First-principles data

crystal & system & theory & remark & sum of Hf atomic spin populations [electrons] & sum of La atomic spin populations [electrons] & sum of O atomic spin populations [electrons] \\
\hline
ferroelectric orthorhombic hafnium oxide & vacancy on the O sublattice adjacent to Hf-site La, 0 charge state, spin-1/2, at the O site with 3 Hf neighbors at an average distance of 2.10 Å, near-C1 symmetry & DD-PBE0 on HSE06 geometries & the electron may be partly the host's own & 0.47 & 0.20 & 0.33 \\